First-principles data

Compound, Space group, Case, Functional, Remark, Si-29 contact hyperfine constant [MHz], Axial component b of the ²⁹Si hyperfine tensor (A∥ = a + 2b) [MHz]
HfSiO4, I41/amd, "Al on Si's site next to Ti on Hf's site, charge +2, spin 3/2, about C1 symmetry, nucleus: Si with 4 O at 1.60 to 1.66 Å, 3.52 Å from the atom with the most spin", r2SCAN on HSE06 geometries, the isotropic part lacks core polarization, 12.7, -0.23
3C-SiC, F-43m, "Si on C's site, 3C polytype, charge +1, spin 1/2, about Cs symmetry, nucleus: Si with 4 Si at 2.16 to 2.24 Å, part of the defect and with the most spin", PBEsol on HSE06 geometries, the isotropic part lacks core polarization, -15.0, -32.1
c-elemental silicon, -, "(Cr_i + Zn_Si) complex, charge -1, spin 5/2, about C3v symmetry, nucleus: Si with 4 Si at 2.36 Å, 4.53 Å from the atom with the most spin, mean of 3 alike", PBEsol on HSE06 geometries, the isotropic part lacks core polarization, -5.22, -0.06
zinc-blende SiGe, F-43m, "Fe on Si's site, an ordered alloy, charge 0, spin 2, about C3v symmetry, nucleus: Si with 4 Ge at 2.38 to 2.41 Å, 3.96 Å from the atom with the most spin, mean of 6 alike", HSE06, the isotropic part lacks core polarization, -5.03, -0.98
β-trisilicon tetranitride, -, "(Mg_Si + Hf_Si) complex, charge -1, spin 1/2, about Cs symmetry, nucleus: Si with 4 N at 1.73 to 1.75 Å, 3.23 Å from the atom with the most spin, mean of 2 alike", DD-PBE0 on HSE06 geometries, the isotropic part lacks core polarization, 3.02, -0.54
cubic boron nitride, -, "(Si_B + Mg_B) complex, charge +1, spin 1/2, about Cs symmetry, nucleus: Si with 4 N at 1.65 to 1.69 Å, part of the defect, 4.29 Å from the atom with the most spin", r2SCAN on HSE06 geometries, the isotropic part lacks core polarization, 1.22, -0.38
monoclinic hafnium(IV) oxide, -, "(Si_Hf + Si_Hf) complex, charge +1, spin 1/2, about C1 symmetry, nucleus: Si with 5 O at 1.70 to 1.89 Å, part of the defect, 1.75 Å from the atom with the most spin", DD-PBE0 on HSE06 geometries, the isotropic part lacks core polarization, 17.7, -0.63
sinoite (disilicon dinitride oxide), -, "Co_Si center, charge +1, spin 3, about C1 symmetry, nucleus: Si with 1 O at 1.63 Å and 3 N at 1.71 Å, 3.18 Å from the atom with the most spin", HSE06, the isotropic part lacks core polarization, -1.82, -0.76
alpha-quartz silicon(IV) oxide, "P3221, no. 154", "(K_i + C_O) complex, charge +1, spin 1, about C1 symmetry, nucleus: Si with 4 O at 1.61 to 1.62 Å, 4.32 Å from the atom with the most spin", DD-PBE0 on HSE06 geometries, the isotropic part lacks core polarization, -3.41, -0.43